Computed values

crystal, space group, case, theory, result
Nb2Ta2C2TeS, #25, (1+1) SL, rVV10, density of states within about 0.4 eV of the Fermi energy 0.427 states/eV per atom
indium scandium aluminum oxide (InSc2AlO6), #146, -, DFT-LDA, computed bandgap 3.95 eV
gallium(II) sulfide, -, "freestanding sheet, parallel bilayer, S-on-Ga stacking", r2SCAN+D3(BJ), lattice parameter along the a axis 3.576 Å; average nearest-neighbor distance ⟨d_NN⟩ 2.327 Å; geometric thickness (center to center of the outermost atoms) 12.37 Å; centre-to-centre interlayer spacing 7.781 Å
Ti-Ta-Mo compound TiTaMo2, #12, -, LDA+SOC, computed bandgap 0.00 eV